First-principles data

According to RPBE//r2SCAN+rVV10, the reaction Zr(hfac)2* + 2 F* → Zr vacancy + ZrF2(hfac)2(g) at a top Zr atom (originally bonded to 6 F; already out on the surface, 6.4 Å from its lattice site) on fluorinated monoclinic ZrO2(-111), with 18.0 F per nm² (in a rebuilt form of the surface, 1.33 nm² cell) (remark: not checked against measurements; crowded by its periodic images; the last uptake includes an O atom's return to its site; the surface has many rebuilt forms, and lower ones may exist; the surface is metastable, as it has a lower form) has an etch product desorption energy of 0.00 eV.
At the r2SCAN+rVV10 level, the reaction Al(HCOO)* + 2 F* → Al vacancy + AlF2(HCOO)(g) at a top Al atom (originally bonded to 6 F) on α-AlF3(01-12) at its sixfold site (1.92 nm² cell) (remark: not checked against measurements) shows an etch product desorption energy of 6.53 eV.